{"formula": "monoclinic FePtNi", "sg": "C2, monoclinic", "case": "(100)-oriented surface, 8.5-Å-thick slab", "xc": "DFT (PBEsol)", "net magnetic moment [μB per atom]": 1.33}